When AlGa5N2Sb4 (P3m1) is calculated with DFT (r2SCAN), the density is 5.380 g cm⁻³, the mean distance to the closest neighbouring atom is 2.325 Å, the unit cell dimension a is 4.015 Å, the cell length c is 19.69 Å and the average nearest-neighbor distance at the 4-coordinate Sb site is 2.583 Å.